{"formula": "Sr4CaF10", "sg": "I4/m, No. 87", "xc": "DFT (r2SCAN)", "specific heat c_v at 298 K [kJ/(kg K)]": 0.580}
{"formula": "Al6Ge5", "sg": "R-3c", "xc": "DFT (r2SCAN)", "specific heat c_v at 298 K [kJ/(kg K)]": 0.475}
{"formula": "Li2(OH)I", "sg": "Pnma, No. 62", "xc": "DFT (r2SCAN)", "specific heat c_v at 298 K [kJ/(kg K)]": 0.571}
{"formula": "K3Bi3HfSe8", "sg": "R-3m", "xc": "r2SCAN+rVV10", "specific heat c_v at 298 K [kJ/(kg K)]": 0.234}
{"formula": "Bi3SbS6", "sg": "P21/m, No. 11", "xc": "r2SCAN+rVV10", "specific heat c_v at 298 K [kJ/(kg K)]": 0.250}
{"formula": "alpha-samarium metaborate", "xc": "DFT (r2SCAN)", "specific heat c_v at 298 K [kJ/(kg K)]": 0.505}
{"formula": "ErVO4", "sg": "I41/a", "xc": "DFT (r2SCAN)", "specific heat c_v at 298 K [kJ/(kg K)]": 0.390}
{"formula": "Cs3BAs2", "sg": "C2/c, No. 15", "xc": "r2SCAN+rVV10", "specific heat c_v at 298 K [kJ/(kg K)]": 0.246}
{"formula": "Zn3Se2S", "sg": "Cc, No. 9", "xc": "DFT (r2SCAN)", "specific heat c_v at 298 K [kJ/(kg K)]": 0.362}
{"formula": "Cs2Au2SnS4", "sg": "Fddd, No. 70", "xc": "r2SCAN+rVV10", "specific heat c_v at 298 K [kJ/(kg K)]": 0.231}
{"formula": "Te2O5 (tellurium pentoxide)", "sg": "P21, No. 4", "xc": "DFT (r2SCAN)", "specific heat c_v at 298 K [kJ/(kg K)]": 0.385}
{"formula": "Ca2NBr (calcium nitride bromide)", "sg": "R-3m, No. 166", "xc": "DFT (r2SCAN)", "specific heat c_v at 298 K [kJ/(kg K)]": 0.514}
{"formula": "beta-KBiP2Se6", "xc": "r2SCAN+rVV10", "specific heat c_v at 298 K [kJ/(kg K)]": 0.293}
{"formula": "Ba2V(BO3)2", "sg": "C2/m, No. 12", "xc": "r2SCAN+U", "specific heat c_v at 298 K [kJ/(kg K)]": 0.430}
{"formula": "NbSe2Br2", "sg": "C2/m, No. 12", "xc": "r2SCAN+rVV10", "specific heat c_v at 298 K [kJ/(kg K)]": 0.286}
{"formula": "Nb2Co2GaSb", "sg": "I-42d, No. 122", "xc": "DFT (r2SCAN)", "specific heat c_v at 298 K [kJ/(kg K)]": 0.277}
{"formula": "Dy3BeCrS7", "sg": "P63, No. 173", "xc": "DFT (r2SCAN)", "specific heat c_v at 298 K [kJ/(kg K)]": 0.343}
{"formula": "Zn4B6O12Te", "sg": "I-43m, No. 217", "xc": "DFT (r2SCAN)", "specific heat c_v at 298 K [kJ/(kg K)]": 0.517}
{"formula": "BiAsO3", "sg": "P21/c, No. 14", "xc": "DFT (r2SCAN)", "specific heat c_v at 298 K [kJ/(kg K)]": 0.303}
{"formula": "BaMgSbF", "sg": "P4/nmm, No. 129", "xc": "r2SCAN+rVV10", "specific heat c_v at 298 K [kJ/(kg K)]": 0.311}
{"formula": "SrB2S4", "sg": "P21/c, No. 14", "xc": "DFT (r2SCAN)", "specific heat c_v at 298 K [kJ/(kg K)]": 0.565}
{"formula": "KZnP", "sg": "P63/mmc, No. 194", "xc": "DFT (r2SCAN)", "specific heat c_v at 298 K [kJ/(kg K)]": 0.515}
{"formula": "KNiP3O9", "sg": "R3, No. 146", "xc": "r2SCAN+U", "specific heat c_v at 298 K [kJ/(kg K)]": 0.674}
{"formula": "FeF4 (iron(IV) fluoride)", "sg": "P21/c, No. 14", "xc": "r2SCAN+U+rVV10", "specific heat c_v at 298 K [kJ/(kg K)]": 0.759}
{"formula": "wollastonite-type calcium metagermanate", "xc": "DFT (r2SCAN)", "specific heat c_v at 298 K [kJ/(kg K)]": 0.584}
{"formula": "Sr3(BO3)P", "sg": "P63/mmc, No. 194", "xc": "DFT (r2SCAN)", "specific heat c_v at 298 K [kJ/(kg K)]": 0.440}
{"formula": "Na3Ca3GaP4", "sg": "P63mc, No. 186", "xc": "DFT (r2SCAN)", "specific heat c_v at 298 K [kJ/(kg K)]": 0.665}
{"formula": "Cu2FeSiS4", "sg": "I-42m, No. 121", "xc": "DFT (r2SCAN)", "specific heat c_v at 298 K [kJ/(kg K)]": 0.514}
{"formula": "CoInTeO6", "sg": "P312, No. 149", "xc": "r2SCAN+U", "specific heat c_v at 298 K [kJ/(kg K)]": 0.397}
{"formula": "MnInCrO4", "sg": "Imma, No. 74", "xc": "r2SCAN+U", "specific heat c_v at 298 K [kJ/(kg K)]": 0.471}
{"formula": "Ca2SiF8", "sg": "C2/m, No. 12", "xc": "DFT (r2SCAN)", "specific heat c_v at 298 K [kJ/(kg K)]": 0.830}
{"formula": "monazite-type cerium(III) arsenate", "xc": "r2SCAN+U", "specific heat c_v at 298 K [kJ/(kg K)]": 0.402}